DFT results

| Compound | Symmetry | Method | Remark | Calculated energy band gap [eV] |
|---|---|---|---|---|
| SrZnGa | P6$_{3}$/mmc, #194 | HSEsol | doubtful: it relaxed to a cell whose proportions differ from the given one's by over 8% | 0.00 |